Calculated properties

antiparallel bilayer of PtS2 with its upper layer shifted 5/12 of the cell's long diagonal from AbC CbA stacking, under a vertical pressure of 2 GPa, sites lettered from the bottom, anions in capitals, AbC AcB is at 1/3 by r2SCAN+rVV10 (remark: not checked against measurements) -> stacking energy (enthalpy) referenced to AbC AcB 22.30 meV per unit cell, van der Waals gap (distance between facing atomic planes) 2.748 Å, potential step (top vacuum minus bottom vacuum) 90.3 mV